Relaxed structures from a DFT study of these cases:
- (cyclopentadienyl)indium adsorbed on a full inhibitor layer of butanethiol (bound by BuSH → C4H9S* + ½ H2; 5.9 per nm²) on bare Mo(110)
- the reaction [C4H9S]* + InCp → C5H5* + [C4H9S]In (InCp = (cyclopentadienyl)indium) at a full inhibitor layer of butanethiol (bound by BuSH → C4H9S* + ½ H2; 5.9 per nm²) on bare Mo(110)
- the reaction InCp → In* + C5H5* (InCp = (cyclopentadienyl)indium) at a full inhibitor layer of butanethiol (bound by BuSH → C4H9S* + ½ H2; 5.9 per nm²) on bare Mo(110)
- the reaction InCp → C5H4In* + H* (by C-H scission; InCp = (cyclopentadienyl)indium) at a full inhibitor layer of butanethiol (bound by BuSH → C4H9S* + ½ H2; 5.9 per nm²) on bare Mo(110)
- (cyclopentadienyl)indium adsorbed on a full inhibitor layer of butanethiol (bound by BuSH → C4H9S* + ½ H2; 5.9 per nm²), less one molecule per cell, on bare Mo(110)
- the reaction [C4H9S]* + InCp → C5H5* + [C4H9S]In (InCp = (cyclopentadienyl)indium) at a full inhibitor layer of butanethiol (bound by BuSH → C4H9S* + ½ H2; 5.9 per nm²), less one molecule per cell, on bare Mo(110)
- the reaction InCp → C5H4In* + H* (by C-H scission; InCp = (cyclopentadienyl)indium) at a full inhibitor layer of butanethiol (bound by BuSH → C4H9S* + ½ H2; 5.9 per nm²), less one molecule per cell, on bare Mo(110)

They can include metastable forms and reference structures, such as a clean host or a free molecule. Learned potentials proposed many of the starting structures, and made any amorphous part.

A slab (C41H86InMo88S9), relaxed in r2SCAN+rVV10 with the first 44 atoms held:
225
Lattice="12.9631 0 0 -6.1003 11.8623 0 0 0 32.5" pbc="T T F"
Mo 6.482 0 6
Mo 9.15 0.539 6
Mo 11.819 1.078 6
Mo 1.525 1.618 6
Mo 4.194 2.157 6
Mo 6.863 2.696 6
Mo 9.532 3.235 6
Mo -0.762 3.774 6
Mo 1.906 4.314 6
Mo 4.575 4.853 6
Mo 7.244 5.392 6
Mo -3.05 5.931 6
Mo -0.381 6.47 6
Mo 2.288 7.01 6
Mo 4.957 7.549 6
Mo 7.625 8.088 6
Mo -2.669 8.627 6
Mo 0 9.166 6
Mo 2.669 9.706 6
Mo 5.338 10.245 6
Mo -4.957 10.784 6
Mo -2.288 11.323 6
Mo 0 0 8.223
Mo 2.669 0.539 8.223
Mo 5.338 1.078 8.223
Mo 8.007 1.618 8.223
Mo 10.676 2.157 8.223
Mo 0.381 2.696 8.223
Mo 3.05 3.235 8.223
Mo 5.719 3.774 8.223
Mo 8.388 4.314 8.223
Mo -1.906 4.853 8.223
Mo 0.763 5.392 8.223
Mo 3.431 5.931 8.223
Mo 6.1 6.47 8.223
Mo 8.769 7.01 8.223
Mo -1.525 7.549 8.223
Mo 1.144 8.088 8.223
Mo 3.813 8.627 8.223
Mo 6.482 9.166 8.223
Mo -3.813 9.706 8.223
Mo -1.144 10.245 8.223
Mo 1.525 10.784 8.223
Mo 4.194 11.323 8.223
Mo 11.795 1.098 10.421
Mo 1.541 1.605 10.441
Mo 6.839 2.719 10.438
Mo 1.885 4.342 10.444
Mo -3.059 5.953 10.437
Mo 7.609 8.097 10.444
Mo -2.658 8.618 10.448
Mo 2.654 9.712 10.429
Mo 5.348 10.226 10.443
Mo -2.303 11.337 10.422
Mo 0.395 11.843 10.435
Mo 9.149 0.54 10.453
Mo 4.183 2.159 10.462
Mo 9.54 3.236 10.474
Mo -0.775 3.777 10.469
Mo 4.564 4.85 10.454
Mo 7.24 5.385 10.462
Mo -0.4 6.474 10.456
Mo 2.287 6.996 10.46
Mo 4.969 7.542 10.468
Mo 0.014 9.163 10.461
Mo -4.948 10.785 10.452
Mo 6.859 11.858 12.549
Mo 5.338 1.041 12.575
Mo 7.981 1.592 12.554
Mo 0.38 2.664 12.572
Mo 3.072 3.203 12.592
Mo 8.38 4.334 12.645
Mo -1.882 4.819 12.627
Mo 6.106 6.469 12.596
Mo 8.81 6.977 12.611
Mo 1.16 8.077 12.59
Mo 3.835 8.6 12.581
Mo -3.778 9.688 12.56
Mo -1.123 10.235 12.568
Mo 4.213 11.282 12.562
Mo 5.755 3.766 12.694
Mo 0.823 5.376 12.676
Mo 3.426 5.918 12.684
Mo -1.517 7.532 12.695
Mo 6.51 9.178 12.727
Mo 1.544 10.789 12.738
Mo 2.641 0.501 12.772
Mo 10.629 2.098 12.762
S 9.193 0.631 14.382
S 3.988 1.916 14.398
S -1.022 3.417 14.401
S 0.198 9.528 14.438
S -4.882 10.96 14.395
S 5.186 8.015 14.477
S -2.827 6.685 14.625
S 7.157 3.811 14.714
S 2.19 5.255 14.706
H 7.349 6.107 15.527
H 2.34 7.519 15.602
H -2.637 8.907 15.594
H 5.153 10.033 15.746
H 0.136 11.447 15.826
H 1.03 0.874 15.932
C 7.07 5.155 15.986
C 2.09 6.546 16.035
C -2.89 7.929 16.011
C 9.036 1.18 16.15
H 8.954 2.265 16.058
H 3.983 3.574 16.058
H -1.116 4.996 16.134
C 5.063 8.99 16.065
C 0.076 10.387 16.087
C -5.059 11.658 16.113
C 3.92 2.489 16.165
C -1.126 3.906 16.187
H 6.025 5.215 16.309
H -3.935 7.949 16.334
H 1.045 6.571 16.359
H 4.041 8.823 16.414
H -0.937 10.179 16.44
H 6.91 11.355 16.449
H 8.067 0.802 16.484
H 2.915 2.245 16.517
H 10.85 3.592 16.532
H 11.121 1.036 16.626
H 5.978 2.092 16.602
H 0.951 3.562 16.579
H 7.089 8.779 16.73
H 2.119 10.158 16.692
H -2.996 11.467 16.662
H 9.025 4.773 16.753
H 4.055 6.202 16.811
H -0.929 7.544 16.783
C 10.157 0.768 17.075
C 5.003 1.969 17.087
C -0.011 3.399 17.077
C 7.995 4.776 17.131
C -1.967 7.501 17.136
C 6.078 8.607 17.119
C 1.118 9.978 17.103
C -3.982 11.257 17.096
H -0.11 2.321 17.243
C 3.018 6.141 17.167
H 4.062 11.543 17.205
H 4.869 0.899 17.279
H 6.004 7.536 17.328
H 1.048 8.903 17.294
H -4.022 10.179 17.274
H 7.774 3.748 17.445
H 2.844 5.086 17.41
H -2.164 6.451 17.381
H 8.136 6.719 18.046
H 2.001 1.227 18.207
H 5.117 3.815 18.175
H 0.1 5.212 18.218
H 3.014 8.026 18.204
H -1.948 9.388 18.175
H 5.939 10.471 18.18
H 0.969 11.824 18.191
H 10.012 2.543 18.279
C 7.902 5.692 18.344
C 1.95 0.153 18.413
C 9.996 1.458 18.432
C 4.973 2.752 18.401
C -0.033 4.142 18.415
C 2.858 6.968 18.436
C -2.122 8.333 18.403
C 5.871 9.402 18.407
C 0.942 10.751 18.409
H 6.867 5.708 18.707
H -3.161 8.264 18.744
H 9.002 1.229 18.832
H 3.974 2.67 18.847
H 1.825 6.885 18.796
H 4.851 9.234 18.769
H -0.059 10.554 18.81
H -5.158 11.831 18.803
H 2.023 3.705 18.936
H -1.025 4.038 18.872
H 7.019 2.345 18.995
H 12.058 1.246 19.063
H 9.867 5.227 19.128
H 2.997 10.593 19.075
H -2.107 11.778 19.105
H 4.852 6.627 19.207
H -0.143 7.984 19.226
H 7.889 9.211 19.173
C 6.013 2.304 19.419
C 1.032 3.668 19.394
C 11.054 1.07 19.455
C 8.83 5.259 19.471
C 3.814 6.54 19.54
C -1.191 7.886 19.52
C 6.861 9.055 19.51
C 1.99 10.418 19.461
C -3.126 11.656 19.481
H 10.982 0.013 19.721
H 5.834 1.278 19.748
H 0.852 2.639 19.713
H 8.571 4.259 19.83
H 3.643 5.498 19.824
H -1.366 6.836 19.77
H 6.766 8.011 19.814
H 1.932 9.371 19.766
H -3.236 10.62 19.807
H 5.999 2.946 20.303
H 1.061 4.298 20.285
H 8.782 5.945 20.321
H 2.867 0.434 20.359
H 10.949 1.653 20.373
H 3.693 7.15 20.438
H -1.339 8.475 20.428
H 6.704 9.678 20.394
H 1.867 11.035 20.355
H 0.201 6.22 21.526
H 0.796 8.813 21.853
C 1.06 6.61 22.051
C 1.374 7.98 22.223
H 2.144 4.768 22.689
C 2.081 5.846 22.668
C 2.59 8.063 22.944
C 3.027 6.744 23.22
H 3.105 8.973 23.215
H 3.936 6.471 23.735
In 0.839 7.069 24.61

A slab (C41H86InMo88S9), relaxed in r2SCAN+rVV10 with the first 44 atoms held:
225
Lattice="12.9631 0 0 -6.1003 11.8623 0 0 0 32.5" pbc="T T F"
Mo 6.482 0 6
Mo 9.15 0.539 6
Mo 11.819 1.078 6
Mo 1.525 1.618 6
Mo 4.194 2.157 6
Mo 6.863 2.696 6
Mo 9.532 3.235 6
Mo -0.762 3.774 6
Mo 1.906 4.314 6
Mo 4.575 4.853 6
Mo 7.244 5.392 6
Mo -3.05 5.931 6
Mo -0.381 6.47 6
Mo 2.288 7.01 6
Mo 4.957 7.549 6
Mo 7.625 8.088 6
Mo -2.669 8.627 6
Mo 0 9.166 6
Mo 2.669 9.706 6
Mo 5.338 10.245 6
Mo -4.957 10.784 6
Mo -2.288 11.323 6
Mo 0 0 8.223
Mo 2.669 0.539 8.223
Mo 5.338 1.078 8.223
Mo 8.007 1.618 8.223
Mo 10.676 2.157 8.223
Mo 0.381 2.696 8.223
Mo 3.05 3.235 8.223
Mo 5.719 3.774 8.223
Mo 8.388 4.314 8.223
Mo -1.906 4.853 8.223
Mo 0.763 5.392 8.223
Mo 3.431 5.931 8.223
Mo 6.1 6.47 8.223
Mo 8.769 7.01 8.223
Mo -1.525 7.549 8.223
Mo 1.144 8.088 8.223
Mo 3.813 8.627 8.223
Mo 6.482 9.166 8.223
Mo -3.813 9.706 8.223
Mo -1.144 10.245 8.223
Mo 1.525 10.784 8.223
Mo 4.194 11.323 8.223
Mo 11.794 1.098 10.421
Mo 1.54 1.606 10.443
Mo 6.838 2.719 10.436
Mo 1.886 4.342 10.442
Mo -3.059 5.954 10.437
Mo 7.61 8.097 10.444
Mo 2.653 9.713 10.426
Mo 5.348 10.226 10.442
Mo -2.305 11.338 10.423
Mo 0.393 11.843 10.434
Mo 9.148 0.539 10.451
Mo 4.183 2.159 10.463
Mo 9.541 3.237 10.473
Mo -0.775 3.776 10.467
Mo 4.564 4.852 10.453
Mo 7.241 5.385 10.459
Mo -0.4 6.476 10.457
Mo 2.288 6.997 10.458
Mo 4.97 7.542 10.466
Mo -2.659 8.618 10.451
Mo 0.013 9.163 10.46
Mo -4.949 10.784 10.45
Mo 7.98 1.593 12.549
Mo 6.857 11.857 12.546
Mo 5.337 1.042 12.576
Mo 0.38 2.666 12.574
Mo 3.075 3.204 12.595
Mo 8.381 4.335 12.643
Mo -1.879 4.819 12.621
Mo 6.108 6.471 12.594
Mo 8.809 6.974 12.613
Mo 1.163 8.078 12.587
Mo 3.833 8.602 12.576
Mo -3.778 9.686 12.559
Mo -1.122 10.236 12.567
Mo 4.214 11.281 12.56
Mo 5.76 3.768 12.689
Mo 0.825 5.377 12.669
Mo 3.431 5.919 12.684
Mo -1.513 7.53 12.7
Mo 6.51 9.179 12.731
Mo 1.543 10.79 12.741
Mo 2.635 0.497 12.772
Mo 10.625 2.095 12.762
S 9.173 0.609 14.377
S 3.977 1.899 14.397
S -1.037 3.408 14.398
S 0.195 9.517 14.437
S -4.893 10.947 14.391
S 5.175 8 14.47
S -2.827 6.684 14.628
S 7.157 3.805 14.712
S 2.189 5.24 14.697
H 7.361 6.101 15.521
H 2.309 7.5 15.608
H -2.64 8.903 15.609
H 5.108 10.005 15.749
H 0.133 11.429 15.835
H 0.992 0.856 15.93
H 3.986 3.563 16.046
C 7.075 5.152 15.982
C 2.084 6.52 16.036
C -2.899 7.923 16.019
H 8.888 2.216 16.073
H -1.249 4.955 16.148
C 5.039 8.96 16.064
C 0.067 10.367 16.09
C -5.082 11.641 16.111
C 8.999 1.133 16.152
C 3.91 2.48 16.16
C -1.184 3.867 16.188
H 6.03 5.219 16.301
H -3.946 7.946 16.334
H 1.043 6.52 16.376
H 4.021 8.773 16.417
H -0.95 10.163 16.434
H 6.891 11.322 16.446
H 8.041 0.725 16.481
H 2.901 2.249 16.512
H 10.815 3.48 16.524
H 11.089 1.031 16.62
H 5.964 2.068 16.598
H 0.912 3.649 16.576
H 7.07 8.778 16.713
H 2.104 10.122 16.719
H -3.017 11.476 16.66
H 9.025 4.762 16.758
H 4.066 6.22 16.789
H -0.945 7.51 16.791
C 10.132 0.74 17.072
C 4.988 1.954 17.083
C -0.038 3.421 17.072
C 7.994 4.771 17.131
C -1.984 7.484 17.146
C 6.065 8.592 17.11
C 1.096 9.948 17.116
C -4 11.253 17.094
H -0.069 2.337 17.222
C 3.035 6.12 17.151
H 4.062 11.514 17.195
H 4.846 0.886 17.279
H 6.01 7.519 17.32
H 1.017 8.872 17.302
H -4.026 10.174 17.272
H 7.767 3.745 17.447
H 2.896 5.055 17.369
H -2.198 6.439 17.395
H 8.143 6.715 18.044
H 1.97 1.22 18.209
H 5.126 3.802 18.163
H -0.039 5.223 18.234
H 2.994 7.975 18.246
H -1.95 9.376 18.175
H 5.904 10.454 18.167
H 0.974 11.791 18.213
H 9.92 2.502 18.287
C 7.899 5.691 18.342
C 1.924 0.145 18.412
C 9.967 1.417 18.434
C 4.966 2.742 18.395
C -0.108 4.145 18.418
C 2.859 6.907 18.443
C -2.12 8.322 18.412
C 5.86 9.385 18.399
C 0.905 10.719 18.421
H 6.861 5.715 18.696
H 3.966 2.676 18.839
H 1.827 6.789 18.794
H -3.153 8.257 18.772
H 4.849 9.201 18.781
H -0.114 10.552 18.788
H -5.183 11.816 18.8
H 8.999 1.13 18.86
H -1.094 3.977 18.87
H 12.054 1.323 19.003
H 7.008 2.315 18.99
H 1.968 3.836 18.952
H 9.853 5.212 19.146
H 7.892 9.226 19.126
H -2.134 11.779 19.109
H 4.861 6.604 19.211
H -0.13 7.943 19.178
H 2.931 10.488 19.175
C 11.075 1.081 19.421
C 6.001 2.284 19.414
C 0.977 3.724 19.398
C 8.813 5.254 19.479
C 3.826 6.46 19.53
C -1.168 7.885 19.516
C 6.874 9.064 19.487
C 1.9 10.345 19.51
C -3.153 11.649 19.481
H 11.077 0.02 19.679
H 5.811 1.26 19.743
H 0.865 2.679 19.695
H 8.542 4.257 19.839
H 3.695 5.399 19.76
H -1.36 6.851 19.815
H 6.797 8.023 19.808
H 1.79 9.297 19.798
H -3.259 10.611 19.802
H 5.993 2.926 20.298
H 0.951 4.334 20.305
H 8.763 5.943 20.326
H 2.833 0.422 20.363
H 10.965 1.647 20.35
H -1.264 8.515 20.404
H 6.722 9.692 20.368
H 1.754 10.955 20.405
H 3.689 7.026 20.454
H 3.257 8.962 21.761
H 3.906 11.552 21.963
C 4.171 9.352 22.182
C 4.513 10.721 22.29
H 5.301 7.512 22.737
C 5.245 8.59 22.703
C 5.799 10.807 22.877
C 6.251 9.489 23.134
H 6.348 11.716 23.074
H 7.207 9.218 23.555
In 4.228 9.866 24.739

A slab (C41H86InMo88S9), relaxed in r2SCAN+rVV10 with the first 44 atoms held:
225
Lattice="12.9631 0 0 -6.1003 11.8623 0 0 0 32.5" pbc="T T F"
Mo 6.482 0 6
Mo 9.15 0.539 6
Mo 11.819 1.078 6
Mo 1.525 1.618 6
Mo 4.194 2.157 6
Mo 6.863 2.696 6
Mo 9.532 3.235 6
Mo -0.762 3.774 6
Mo 1.906 4.314 6
Mo 4.575 4.853 6
Mo 7.244 5.392 6
Mo -3.05 5.931 6
Mo -0.381 6.47 6
Mo 2.288 7.01 6
Mo 4.957 7.549 6
Mo 7.625 8.088 6
Mo -2.669 8.627 6
Mo 0 9.166 6
Mo 2.669 9.706 6
Mo 5.338 10.245 6
Mo -4.957 10.784 6
Mo -2.288 11.323 6
Mo 0 0 8.223
Mo 2.669 0.539 8.223
Mo 5.338 1.078 8.223
Mo 8.007 1.618 8.223
Mo 10.676 2.157 8.223
Mo 0.381 2.696 8.223
Mo 3.05 3.235 8.223
Mo 5.719 3.774 8.223
Mo 8.388 4.314 8.223
Mo -1.906 4.853 8.223
Mo 0.763 5.392 8.223
Mo 3.431 5.931 8.223
Mo 6.1 6.47 8.223
Mo 8.769 7.01 8.223
Mo -1.525 7.549 8.223
Mo 1.144 8.088 8.223
Mo 3.813 8.627 8.223
Mo 6.482 9.166 8.223
Mo -3.813 9.706 8.223
Mo -1.144 10.245 8.223
Mo 1.525 10.784 8.223
Mo 4.194 11.323 8.223
Mo 4.2 2.156 10.433
Mo -0.764 3.752 10.45
Mo 1.894 4.328 10.404
Mo -3.028 5.93 10.436
Mo -0.437 6.488 10.422
Mo 2.279 6.986 10.429
Mo 7.61 8.07 10.44
Mo -0.009 9.165 10.401
Mo 5.347 10.271 10.403
Mo -2.313 11.348 10.399
Mo 0.43 11.852 10.447
Mo 9.141 0.521 10.464
Mo 11.828 1.084 10.455
Mo 1.537 1.62 10.493
Mo 6.861 2.721 10.451
Mo 9.521 3.232 10.468
Mo 4.578 4.868 10.519
Mo 7.242 5.406 10.494
Mo 4.933 7.524 10.504
Mo -2.707 8.616 10.482
Mo 2.682 9.691 10.473
Mo -4.937 10.803 10.486
Mo 5.369 1.015 12.505
Mo 0.749 5.362 12.484
Mo 1.13 8.039 12.546
Mo 3.829 8.653 12.537
Mo -1.176 10.227 12.512
Mo 10.688 2.16 12.577
Mo 3.061 3.236 12.623
Mo 8.395 4.332 12.573
Mo 6.471 9.142 12.556
Mo -3.782 9.762 12.605
Mo 4.209 11.321 12.64
Mo 0.39 2.727 12.705
Mo 5.755 3.715 12.701
Mo -1.901 4.831 12.698
Mo 8.769 7.006 12.747
Mo -1.505 7.579 12.67
Mo 1.436 10.708 12.726
Mo -6.052 11.85 12.669
Mo 2.724 0.574 12.774
Mo 8.067 1.584 12.772
Mo 3.434 5.881 12.836
Mo 5.992 6.477 12.862
H 2.603 7.478 13.519
S 4.173 1.949 14.342
S 1.835 4.615 14.445
S 7.308 7.844 14.405
S -0.024 9.306 14.371
S 8.738 0.004 14.451
S -1.234 3.111 14.539
S 7.411 3.249 14.526
S -2.598 6.393 14.49
S -4.57 11.401 14.603
C 4.542 6.446 14.701
In 5.413 10.279 14.939
H 3.366 8.337 15.152
H 5.551 4.605 15.424
C 3.964 7.508 15.518
C 5.021 5.507 15.681
H 7.851 5.206 15.757
H 11.333 1.174 15.893
H 1.179 1.523 15.935
H 9.212 4.097 15.904
H -1.194 7.674 15.871
H -0.355 11.06 15.912
C 11.087 2.229 16.038
H 10.004 2.324 15.998
C 8.128 4.179 15.98
H 0.103 5.149 15.964
H 1.427 6.355 16.013
H -1.633 9.87 16.034
C -0.547 9.992 16.024
C 3.988 2.387 16.12
H 4.14 3.466 16.139
C 1.183 5.291 16.063
C -2.181 7.275 16.069
H -2.891 8.102 16.114
C 1.138 0.46 16.187
C 8.397 0.15 16.285
C 7.406 7.638 16.254
H 0.087 0.2 16.361
H 2.944 2.201 16.353
H 8.222 6.931 16.387
H 7.553 9.761 16.36
H 1.249 11.741 16.395
H 8.48 1.217 16.48
H 6.47 7.141 16.499
H 5.956 1.852 16.786
C 4.06 7.189 16.868
C 4.745 5.952 16.971
C 7.619 8.914 17.045
H 3.151 10.149 16.965
H 4.765 0.607 17.067
C 4.92 1.688 17.085
H 4.226 11.514 17.091
H -2.842 5.564 17.191
C 0.109 9.392 17.248
H 1.196 9.511 17.196
C 3.182 11.215 17.219
H 2.979 0.396 17.315
H -0.227 2.63 17.345
C -1.306 2.798 17.321
H 1.518 3.577 17.319
C 7.575 3.76 17.33
H -1.448 3.882 17.334
H 6.49 3.858 17.304
C 1.762 4.643 17.3
H 2.847 4.727 17.26
C -2.181 6.419 17.325
H -0.065 8.313 17.294
C 1.948 0.072 17.407
H -4.325 8.935 17.437
H 7.793 2.708 17.538
H -1.177 6.015 17.468
H -4.11 10.851 17.487
H 3.66 7.766 17.694
H 5.616 9.153 17.738
H 5.005 5.453 17.898
H 7.976 5.672 18.207
C 6.619 9.141 18.175
H 11.143 1.103 18.534
C 4.664 2.239 18.491
H 9.939 2.372 18.524
H 4.854 3.316 18.477
H 9.202 4.465 18.535
C 8.123 4.619 18.464
H 1.373 6.388 18.494
H -3.671 7.38 18.535
H -2.129 8.189 18.539
H -1.526 10.059 18.485
C -0.429 10.055 18.512
H -0.145 11.108 18.494
C 11.018 2.19 18.561
C 1.274 5.299 18.588
C -2.595 7.202 18.571
H 6.788 10.143 18.582
H 0.265 0.435 18.695
C 1.343 0.629 18.694
H 1.449 1.719 18.712
H 3.599 2.143 18.721
H 0.209 5.091 18.728
C 2.782 11.41 18.681
H 1.745 11.114 18.816
H 8.922 0.612 18.929
H 6.463 7.115 18.937
H 6.54 1.535 19.331
C 6.668 8.123 19.305
H 3.638 9.555 19.407
C 5.482 1.587 19.596
C 3.667 10.624 19.638
H 4.711 10.939 19.566
H 3.11 5.061 19.71
H 5.144 0.57 19.797
C 7.496 4.342 19.821
H 6.409 4.451 19.788
C 2.049 4.819 19.808
H 7.643 8.114 19.802
C 0.057 9.396 19.794
H 1.148 9.365 19.837
C 1.967 0.022 19.944
H -0.313 2.533 19.95
C -1.382 2.736 19.866
H 1.968 3.734 19.924
H -1.514 3.817 19.928
C -2.249 6.532 19.894
H -0.295 8.366 19.861
H 3.043 0.201 19.975
H -2.783 5.59 20.02
H -1.181 6.318 19.967
H -4.288 10.802 19.964
H 5.916 8.351 20.065
H 7.718 3.329 20.164
H 5.4 2.15 20.528
H 7.873 5.039 20.573
H 11.086 2.288 20.731
H 1.68 5.28 20.727
H -2.517 7.175 20.736
H -0.296 9.929 20.68
H 3.346 10.753 20.673
H 1.533 0.439 20.855

A slab (C36H81Mo88S9), relaxed in r2SCAN+rVV10 with the first 44 atoms held:
214
Lattice="12.9631 0 0 -6.1003 11.8623 0 0 0 27.5" pbc="T T F"
Mo 6.482 0 6
Mo 9.15 0.539 6
Mo 11.819 1.078 6
Mo 1.525 1.618 6
Mo 4.194 2.157 6
Mo 6.863 2.696 6
Mo 9.532 3.235 6
Mo -0.762 3.774 6
Mo 1.906 4.314 6
Mo 4.575 4.853 6
Mo 7.244 5.392 6
Mo -3.05 5.931 6
Mo -0.381 6.47 6
Mo 2.288 7.01 6
Mo 4.957 7.549 6
Mo 7.625 8.088 6
Mo -2.669 8.627 6
Mo 0 9.166 6
Mo 2.669 9.706 6
Mo 5.338 10.245 6
Mo -4.957 10.784 6
Mo -2.288 11.323 6
Mo 0 0 8.223
Mo 2.669 0.539 8.223
Mo 5.338 1.078 8.223
Mo 8.007 1.618 8.223
Mo 10.676 2.157 8.223
Mo 0.381 2.696 8.223
Mo 3.05 3.235 8.223
Mo 5.719 3.774 8.223
Mo 8.388 4.314 8.223
Mo -1.906 4.853 8.223
Mo 0.763 5.392 8.223
Mo 3.431 5.931 8.223
Mo 6.1 6.47 8.223
Mo 8.769 7.01 8.223
Mo -1.525 7.549 8.223
Mo 1.144 8.088 8.223
Mo 3.813 8.627 8.223
Mo 6.482 9.166 8.223
Mo -3.813 9.706 8.223
Mo -1.144 10.245 8.223
Mo 1.525 10.784 8.223
Mo 4.194 11.323 8.223
Mo 9.151 0.541 10.447
Mo 11.812 1.104 10.429
Mo 6.825 2.707 10.441
Mo 7.247 5.371 10.435
Mo 9.901 5.946 10.432
Mo 4.972 7.551 10.437
Mo 7.61 8.101 10.444
Mo -2.663 8.609 10.441
Mo 2.662 9.729 10.39
Mo 5.361 10.232 10.437
Mo -4.953 10.774 10.448
Mo 1.553 1.631 10.463
Mo 4.184 2.151 10.482
Mo 9.542 3.229 10.468
Mo -0.772 3.765 10.465
Mo 1.902 4.35 10.461
Mo 4.531 4.849 10.477
Mo -0.382 6.473 10.456
Mo 2.287 7.031 10.461
Mo 0.012 9.16 10.469
Mo -2.275 11.332 10.487
Mo 0.391 11.859 10.462
Mo 3.814 8.643 12.547
Mo 4.213 11.28 12.548
Mo 0.01 0.012 12.567
Mo 8.019 1.6 12.551
Mo 0.372 2.703 12.609
Mo 5.791 3.749 12.632
Mo -1.883 4.818 12.578
Mo 0.794 5.443 12.585
Mo 6.147 6.47 12.556
Mo 8.813 6.941 12.596
Mo 1.144 8.091 12.57
Mo -3.783 9.701 12.597
Mo -1.171 10.173 12.606
Mo 2.609 0.511 12.664
Mo 5.396 1.03 12.738
Mo 8.379 4.316 12.654
Mo 3.463 6.01 12.693
Mo -1.514 7.567 12.705
Mo 6.499 9.181 12.748
Mo 1.551 10.757 12.7
Mo 10.642 2.107 12.759
Mo 3 3.317 12.794
S 9.308 0.673 14.372
S 3.697 1.714 14.428
S -1.131 3.449 14.4
S 5.105 7.797 14.36
S -5.208 10.628 14.425
S -0.043 11.154 14.512
S 7.118 3.556 14.658
S -2.842 6.717 14.66
S 3.008 4.9 14.753
H 0.642 5.557 15.153
H 8.271 7.993 15.439
C 1.464 5.146 15.754
H -3.188 8.836 15.823
H 7.238 5.676 15.854
C -3.694 7.87 15.857
H 3.375 7.989 15.943
H -1.885 10.589 15.934
H 1.994 1.771 16.047
C 4.436 8.224 16.039
H 7.806 1.067 16.139
H 10.263 3.741 16.144
H 1.175 4.142 16.073
C 6.787 4.706 16.074
H 5.701 4.825 16.106
H 4.534 9.31 16.085
H -0.584 9.393 16.068
C -0.807 10.463 16.07
H 6.107 10.964 16.104
C 8.894 0.975 16.152
C 3.066 1.581 16.154
C -1.608 3.71 16.166
H 6.828 9.348 16.222
C 7.048 10.412 16.151
H 3.201 0.536 16.435
H 9.302 1.96 16.379
H -1.262 4.718 16.402
H 1.621 7.092 16.656
H 3.642 3.546 16.81
H 11.552 1.682 16.858
H 2.797 10.825 16.908
C 1.747 6.044 16.952
H 5.792 0.412 17.084
C -1.065 2.684 17.135
H 0.029 2.653 17.07
H 4.328 11.653 17.117
C 3.701 2.515 17.169
H 9.071 6.194 17.183
H 4.839 6.473 17.211
C 5.051 7.545 17.24
H 6.143 7.638 17.229
H -4.045 10.428 17.207
C 3.242 11.796 17.154
H 1.162 0.08 17.311
H 4.767 2.287 17.281
H 8.417 4.038 17.312
C 7.321 4.073 17.349
H 2.796 5.928 17.252
C -3.742 7.277 17.252
C -5.049 10.854 17.311
C -0.288 11.198 17.291
H 6.993 3.026 17.389
H 0.76 10.932 17.445
H -1.616 7.264 17.54
H 8.341 7.673 17.778
H -0.19 5.807 17.863
C -2.513 7.577 18.088
C 0.862 5.735 18.153
H -2.436 8.661 18.197
H 1.912 2.553 18.346
H 1.026 4.692 18.449
H -2.147 11.079 18.353
H 7.867 0.662 18.535
C 2.984 2.392 18.512
H 3.388 8.121 18.462
C 4.481 8.177 18.505
H 4.722 9.243 18.489
C 8.924 0.385 18.557
C -1.483 3.013 18.567
H 10.386 3.069 18.613
H 5.781 4.795 18.646
C 6.874 4.773 18.624
H 7.198 5.817 18.608
H 7.14 9.327 18.611
C 7.312 10.407 18.642
C -1.082 10.929 18.566
H 9.459 1.304 18.803
H -1.127 4.014 18.823
H 6.323 10.865 18.755
H 3.078 1.367 18.888
H -0.972 9.88 18.855
H 0.905 7.692 19.087
H 3.396 4.404 19.195
H 11.683 0.996 19.341
C 1.122 6.649 19.341
H 5.42 1.01 19.445
H -2.575 5.83 19.369
H 2.507 10.291 19.449
C -2.569 6.92 19.458
C -0.963 2.012 19.588
H 0.129 2.016 19.615
C 3.485 3.376 19.559
H 2.165 6.595 19.659
H 4.113 10.955 19.739
C 3.055 11.216 19.651
C -0.67 11.817 19.733
H 4.536 3.2 19.8
C 4.975 7.561 19.805
H -3.819 10.238 19.789
C -4.785 10.747 19.847
H 7.095 3.039 19.911
C 7.403 4.088 19.877
H 8.497 4.107 19.9
H 4.703 6.505 19.875
H 6.064 7.621 19.885
H -4.593 11.821 19.906
H -3.484 7.207 19.986
H -1.721 7.202 20.084
H 0.337 11.578 20.078
H 0.5 6.378 20.196
H 2.913 3.3 20.486
H 11.64 2.237 20.594
H 2.731 11.595 20.622
H -1.349 11.697 20.58
H 4.548 8.074 20.67
H 7.044 4.574 20.786
H -5.266 10.442 20.779
